Calculated properties

| compound | symmetry | case | functional | DOS near EF (about ±0.4 eV) [states/eV per atom] |
|---|---|---|---|---|
| barium rhenium oxide (BaReO₃) | #221 | Nb_Re defect, 25% Nb | GGA-PBEsol | 0.468 |